First-principles data

PBEsol run on monoclinic ordered Al₀.₅In₀.₅N [Pm] finished: D_calc = 6.730 g/cm3, average nearest-neighbour interatomic distance = 2.118 Å, a-axis lattice constant = 5.367 Å, b-axis lattice constant = 3.076 Å, unit-cell edge length c = 7.614 Å, angle β between the conventional lattice vectors a and c = 90.07 degrees